Computed values

We ran DD-RSH-CAM on a Zn substitutional on Ga (Zn_Ga) in zinc-blende GaP [F4̄3m] and found that its Zn–P nearest-neighbour bond length for charge -1 is 2.36 Å and its off-center displacement of Zn (charge state -1) is 0.01 Å.